{"compound": "TiTa2Tc", "space_group": "F-43m", "method": "r²SCAN+rVV10", "calculated electronic band gap [eV]": 0.00}
{"compound": "Tl2ThF6", "space_group": "P-62m", "method": "HSE", "calculated electronic band gap [eV]": 4.70}
{"compound": "PbCu₂S₂", "space_group": "I4/mmm", "method": "HSEsol", "calculated electronic band gap [eV]": 0.78}
{"compound": "Ca2P3I", "space_group": "C2/c", "method": "r²SCANh", "calculated electronic band gap [eV]": 1.59}